With RPBE, we obtain for a (001) slab of ε-Cu<sub>3</sub>Sn (space group Pmmn, #59) an E<sub>ad</sub> of O using RPBE of 1.19 eV, an adsorption energy of CO calculated with the RPBE functional of -0.36 eV and a RPBE adsorption energy of O relative to that of CO of 1.55 eV.